First-principles data

Task: estimate the r²SCAN result for TbNiSb2 in P4/nmm.
Answer: width of hyperbolic range 0.00 eV and mean interband ε2 from 800 to 2500 nm 38

Task: estimate the r²SCAN result for Sc3Zr2N4 in R-3m.
Answer: width of hyperbolic range 0.26 eV and mean interband ε2 from 800 to 2500 nm 25

Task: estimate the r²SCAN result for BaCuAl in Pnma.
Answer: width of hyperbolic range 0.00 eV and mean interband ε2 from 800 to 2500 nm 34

Task: estimate the r²SCAN result for IrInGa in P-62m.
Answer: width of hyperbolic range 0.00 eV and mean interband ε2 from 800 to 2500 nm 47